First-principles data

- tetragonal Al₄NPAs₂ (space group P4̄2m, tetragonal), -2% biaxial strain in the (001) plane: PET-MAD-S 1.6 (machine-learned potential) (remark: without LO-TO splitting) highest Γ-point phonon frequency 525 1/cm
- rhombohedral Ti₂GeN (space group R3̄m, rhombohedral): r2SCAN intrinsic resistivity at 300 K 30.1 μΩ cm